Within MACE-MPA-0 (machine-learned potential), Ta2S5 [C2/c] is found to have a bulk elastic modulus of 37 GPa.
NbWTe4 [Cm] was studied in r2SCAN+rVV10, where its electronic density of states near the Fermi level (within about 0.2 eV) equals 0.474 states/eV per atom.
Within HSE06, Hf2OsIn [P4/mmm] (remark: without LO-TO splitting) is found to have a highest optical phonon frequency at Γ of 164 cm-1.
LiSbO<sub>2</sub> [P4/nmm] was studied in HSE06, where its calculated bandgap energy equals 1.73 eV.